{"compound": "Ga substituted at the Mo position in non-crystalline MoN", "system": "sample mean, one value per site", "method": "RPBE on r²SCAN geometries", "remark": "not checked against measurements; a learned potential made the glass", "E_sub (vs. bulk Ga and bulk Mo) [eV]": 1.44}
{"compound": "single Ta-for-Co substitution 3.8 Å under the mixed Co–Si termination of CoSi2(110)", "method": "rev-vdW-DF2", "remark": "this method missed its lab check on pure metals; metastable, as the impurity lies lower away from the site", "Ta-on-Co substitutional formation energy E_form with chemical potentials from the elemental solids (Co ferromagnetic) [eV]": 2.51}
{"compound": "Rh in place of one W atom 3.1 Å below the Si-terminated tetragonal WSi2(112) surface", "method": "r²SCAN+rVV10 on rescaled rev-vdW-DF2 geometries", "remark": "the same calculation in rev-vdW-DF2 missed its lab check on pure metals", "E_f(Rh_W) with respect to solid Rh and W [eV]": -0.20, "energy of the impurity at this site relative to the same kind of site 5.1 Å deep (negative means more stable here) [eV]": -0.34}
{"compound": "single Sb-for-Si substitution in the top atomic plane of the Mo/Si-terminated tetragonal MoSi2(110) slab", "system": "antimony relaxes away from the ideal site", "method": "r²SCAN+rVV10 on rescaled rev-vdW-DF2 geometries", "remark": "the same calculation in rev-vdW-DF2 missed its lab check on pure metals", "ΔE_sub (Sb from SbH3(g) − 3/2 H2(g), Si to Si(s)) [eV]": -1.52, "energy of the impurity at this site relative to the same kind of site 4.5 Å deep (negative means more stable here) [eV]": -2.33}
{"compound": "W substituted at the Ru position in non-crystalline Ru46W28N26", "system": "sample mean, one value per site", "method": "r²SCAN", "remark": "not checked against measurements; a learned potential made the glass; only 2 sites gave a value", "E_sub (vs. bulk W and bulk Ru) [eV]": -0.44}
{"compound": "substitutional Sb at the Ti site 5.1 Å below the Si/Ti-terminated Ti5Si3(0001) surface", "method": "rev-vdW-DF2", "remark": "this method missed its lab check on pure metals", "ΔE_sub (Sb from SbH3(g) − 3/2 H2(g), Ti to Ti(s)) [eV]": 1.06}
{"compound": "substitutional I at the Ti site 5.1 Å below the Si/Ti-terminated TiSi(210) surface", "system": "axes labelled so that b < c < a", "method": "BEEF-vdW on rescaled rev-vdW-DF2 geometries", "remark": "the same calculation in rev-vdW-DF2 missed its lab check on pure metals", "I-for-Ti substitutional energy with μ(I) = E(HI, gas) − ½E(H2, gas) and μ(Ti) = E(solid Ti) per atom [eV]": 6.58}
{"compound": "Zn on Ta's site in amorphous Ta4N", "system": "mean over sites", "method": "PBEsol on r²SCAN geometries", "remark": "not checked against measurements; a learned potential made the glass", "E_sub (vs. bulk Zn and bulk Ta) [eV]": 0.93}